First-principles data

With GAM, we obtain for rhombohedral ordered PbS$_{0.25}$Se$_{0.5}$Te$_{0.25}$ (space group R3m) (R3m ordered phase, 10% dissimilar pairs) (remark: doubtful: it includes the strain energy of another functional's geometry) an energy relative to the R3m order with 20% unlike pairs of 0.094 meV/atom.